DFT results

When a Zn atom (bonded to 4 O; 2.95 Å from the defect) at interstitial H (charge -1; as a hydroxyl; nearest metals Ga at 2.5 Å, In at 2.7 Å, In at 2.9 Å, In at 2.9 Å and Zn at 3.0 Å) in non-crystalline InGaZnO4 is calculated with DFT (r2SCAN) (remark: such values missed their lab check; a learned potential made the glass; it may ionize in a larger cell; metals trap two of the electrons, and in HSE06 such forms are almost never as stable as charge +1; includes a lasting rearrangement of the glass; the sign means little, as η is near 1), the ⁶⁷Zn quadrupole coupling C_Q (eQV_zz/h) is -22.7 MHz and the asymmetry parameter η of the electric field gradient tensor is 0.93.